First-principles data

Formula, Symmetry, Functional, Result
orthorhombic Nb1 O4 Ti1, Cmmm, r2SCAN, "near-Fermi-level density of states (DOS, window half-width ≈ 0.2 eV) 0.573 states/eV per atom; ΔE relative to I41/a -105.9 meV/atom"
orthorhombic silver arsenide, Pmm2, rSCAN, "near-Fermi-level density of states (DOS, window half-width ≈ 0.2 eV) 0.283 states/eV per atom"